First-principles data

formula & symmetry & case & method & remark & result \\
\hline
Si$_3$H$_8$* → SiH$_3$SiHSiH$_3$* + H*, Ni/Si-terminated NiSi(111), 1.3 iPr-amd nm⁻² precoverage & - & 1.54 nm² cell, iPr-amd: N,N'-diisopropylacetamidinate & r2SCAN+rVV10//rev-vdW-DF2 & not checked against measurements; an adsorbed state may be short-lived; only a state on top of the layer, and a chemisorbed one may have been missed; it may split as it lands & reaction energy (each species adsorbed separately) -1.48 eV \\
gaseous ZnEt(tBu) & - & name: (tert-butyl)(ethyl)zinc & G0W0@ωB97X-D3(BJ)//ωB97X-D3(BJ) & - & binding energy of occupied level 1 (counted from the highest, with levels of like energy grouped) 8.3 eV \\
4H-CSi & - & Sc$_\text{Si}$-P$_\text{Si}$ associate, lowest-energy structure taken separately for each charge & r²SCAN & not checked against measurements & lowest principal value of the elastic dipole (positive if it expands the crystal) (charge +1, Fermi level at the valence band top) 1.9 eV; middle principal value of the elastic dipole (positive if it expands the crystal) (charge +1, Fermi level at the valence band top) 11.1 eV; highest principal value of the elastic dipole (positive if it expands the crystal) (charge +1, Fermi level at the valence band top) 15.2 eV \\
amorphous InGaZnO4 & - & O atom (bonded to 3 In; 2.84 Å from the defect) at interstitial H (charge -1; as H on metal; nearest metals In at 1.8 Å, In at 2.2 Å, Zn at 2.4 Å, Ga at 3.1 Å and Ga at 3.3 Å) & LAK on r2SCAN geometries & such values missed their lab check; a learned potential made the glass; usually not the lowest form at this charge; includes a lasting rearrangement of the glass & quadrupole coupling C_Q of ¹⁷O 3.75 MHz \\
amorphous In-Ga oxide (In:Ga = 3:1) & - & 12 non-hydroxyl O atoms (those within 4 Å of the defect) at interstitial H (charge +1; as a hydroxyl; nearest metals Ga at 2.5 Å, In at 2.6 Å, In at 2.9 Å, In at 3.0 Å and In at 3.1 Å) & r²SCAN & not checked against measurements; a learned potential made the glass; without the cell's charged background, about 0.2 eV higher per unit of positive charge & mean initial-state O 1s binding-energy shift (relative to the same atoms without the defect) 0.12 eV \\
CdMg$_3$Te$_4$ & P$\bar{4}$3m, cubic & point defect As$_\text{i}$, chemically ordered alloy & HSE06 & a lower state may be missing; the guest may have taken a host atom's site; a further charge may be stable; this method missed its lab check & highest stable charge 3 e \\
a shorted capacitor of polar (Pca21) ZrO2 (001) between RhAl(110) electrodes & - & 8 cation planes thick, CsCl-type RhAl strained to fit the film, abrupt single-domain model, polarization counted from cubic fluorite, polarized from bottom to top, with one O moved from the film's outermost layer into the electrode at the bottom interface, one per 80 Å², neutral cell, planes counted from the interface that the polarization points away from & r2SCAN+rVV10 & not checked against measurements; the moved atom left the layer that it was put in & mean cation Bader charge in cation plane 7 2.67 e; mean cation Bader charge in cation plane 8 2.42 e \\
atomic F adsorbed on Si-terminated C54-TiSi2(111) precovered with 13.2 F per nm² & - & 1.36 nm² of surface per periodic cell & rev-vdW-DF2 & this method missed its lab check on clean surfaces; the surface itself rearranges; the layer rearranges into a lower form than its reference; the layer has a lower arrangement that the search missed; the search may have missed a lower arrangement of the layer; may include a further rebuilding of the surface; the layer is metastable & adsorption energy (negative if bound) -5.89 eV \\